Calculated properties

Calculations on AlB2-type MgB2 with OFR2 yield an electronic density of states near the Fermi level (within about 0.4 eV) of 0.225 states/eV per atom.
With r2SCAN meta-GGA, we obtain for orthorhombic BaRuO3 (space group Imma) an electronic density of states near the Fermi level (within about 0.4 eV) of 0.303 states/eV per atom, a near-E_F spin polarization of -40.12 % and a maximum local spin moment of 1.452 μB.
Calculations on a Zr(Pd)^{0} center (site 2 of 5) in tetragonal ZrPd14In (space group P4/mmm) (32 atoms/cell) with MS-PBEl yield an electronic density of states near the Fermi level (within about 0.4 eV) of 0.908 states/eV per atom.
With HISS, we obtain for a neutral Si vacancy (site 6 of 13) in Ge2Si13C (space group Cm) (32-atom cell) an electronic density of states near the Fermi level (within about 0.4 eV) of 0.121 states/eV per atom.
With r2SCAN meta-GGA, we obtain for a Co(Zn) center in cubic TaNiCuZn (space group F-43m) (substituted fraction x = 1/8) an electronic density of states near the Fermi level (within about 0.4 eV) of 0.490 states/eV per atom, a near-E_F spin polarization of -0.42 %, a M_tot per cell of 1.645 μB and a maximum local spin moment of 1.959 μB.
With DFT (PBEsol), we obtain for a Vac(Ni)^{0} center (next to 11 Ni and 1 Sb) in tetragonal Ni8Sb (space group I4/mmm) (27 atoms/cell) an electronic density of states near the Fermi level (within about 0.4 eV) of 1.547 states/eV per atom, a near-E_F spin polarization of -21.07 %, a M_tot per cell of 4.583 μB and a maximum local spin moment of 0.390 μB.
Calculations on a Vac(Pt)^{0} center (3-fold site) in monoclinic Ca3Pt4Si2 (space group C2/m) (27 atoms/cell) with r2SCAN meta-GGA yield an electronic density of states near the Fermi level (within about 0.4 eV) of 0.454 states/eV per atom.
Calculations on monoclinic WAs2 (space group C2/m) with r2SCAN meta-GGA yield an electronic density of states near the Fermi level (within about 0.4 eV) of 0.379 states/eV per atom.
With r2SCAN meta-GGA, we obtain for Ru4Bi7Pb (space group Cm) an electronic density of states near the Fermi level (within about 0.4 eV) of 0.515 states/eV per atom, a VRH shear modulus G of 50.98 GPa, a VRH Young's modulus of 130.4 GPa, a Poisson's ratio from the Hill-averaged bulk and shear moduli of 0.279, a polycrystalline longitudinal sound velocity of 3.738 km s⁻¹ and a transverse sound velocity v_t of the polycrystalline aggregate of 2.071 km s⁻¹.
With r2SCAN+D3(BJ), we obtain for P substituting for Se (site 2 of 3) in Ta2PdSe6 (space group C2/m) (1 in 18) an electronic density of states near the Fermi level (within about 0.4 eV) of 0.217 states/eV per atom.
Calculations on trigonal AuSnSb (space group P3m1) with r2SCAN+SOC yield an electronic density of states near the Fermi level (within about 0.4 eV) of 0.502 states/eV per atom.
With DFT (PBEsol), we obtain for a Vac(Zr)^{0} center in trigonal Zr3Co2PdAl3 (space group P31m) (27 atoms/cell) an electronic density of states near the Fermi level (within about 0.4 eV) of 0.715 states/eV per atom.
With TM, we obtain for As substituting for S (site 3 of 3) in Sn4S3Se3Te2 (space group Pm) (1 in 6) an electronic density of states near the Fermi level (within about 0.4 eV) of 0.226 states/eV per atom.
Calculations on a Vac(Co)^{0} center in hexagonal TiCoSn (space group P63/mmc) (36 atoms/cell) with r2SCAN meta-GGA yield an electronic density of states near the Fermi level (within about 0.4 eV) of 0.835 states/eV per atom.
Calculations on a Li(Zn) center in hexagonal Nb2CuZn3 (space group P63/mmc) (substituted fraction x = 1/18) with r2SCAN meta-GGA yield an electronic density of states near the Fermi level (within about 0.4 eV) of 0.832 states/eV per atom.
Calculations on a neutral C interstitial in Sc5CSe4 (space group I4/m) (30-atom cell) with r2SCAN+rVV10 yield an electronic density of states near the Fermi level (within about 0.4 eV) of 0.398 states/eV per atom.
Calculations on an In(Si) center (site 7 of 10) in rhombohedral SnGe3Si10 (space group R3m) (substituted fraction x = 1/30) with r2SCAN+SOC yield an electronic density of states near the Fermi level (within about 0.4 eV) of 0.102 states/eV per atom.
Calculations on a Nb(i)^{0} center in trigonal Nb10Si7 (space group P-31m) (34 atoms/cell) with HSEsol (remark: doubtful: the average over energy may be far from the value at the Fermi level itself, and can even change the other way) yield an electronic density of states near the Fermi level (within about 0.4 eV) of 0.392 states/eV per atom.
Calculations on a Ru(Fe) center in tetragonal Nb2FeB2 (space group P4/mbm) (substituted fraction x = 1/6) with HSE06 hybrid DFT yield an electronic density of states near the Fermi level (within about 0.4 eV) of 0.269 states/eV per atom, a near-E_F spin polarization of -10.73 %, a M_tot per cell of 10.74 μB and a maximum local spin moment of 2.879 μB.
Calculations on a Si(Ge) center (site 1 of 3) in monoclinic Ti3Nb3Ge4 (space group C2) (substituted fraction x = 1/12) with r2SCAN+SOC yield an electronic density of states near the Fermi level (within about 0.4 eV) of 0.403 states/eV per atom.
With r2SCAN meta-GGA, we obtain for a Vac(Zr)^{0} center in rhombohedral HfZrAsP (space group R3m) (28 atoms/cell) an electronic density of states near the Fermi level (within about 0.4 eV) of 0.307 states/eV per atom.
With r2SCAN+D3(BJ), we obtain for cubic VF3 (space group Pm-3m) an electronic density of states near the Fermi level (within about 0.4 eV) of 0.605 states/eV per atom, a near-E_F spin polarization of 100 % and a maximum local spin moment of 1.657 μB.
Calculations on a Zn(Ag) center in orthorhombic CaAg2In5 (space group Immm) (substituted fraction x = 1/6) with N12 yield an electronic density of states near the Fermi level (within about 0.4 eV) of 0.336 states/eV per atom.
Calculations on a Cr(Nb) center in cubic ZrNbMn4 (space group F-43m) (substituted fraction x = 1/4) with r2SCAN meta-GGA yield an electronic density of states near the Fermi level (within about 0.4 eV) of 0.925 states/eV per atom, a near-E_F spin polarization of 30.88 %, a M_tot per cell of 23.25 μB and a maximum local spin moment of 2.242 μB.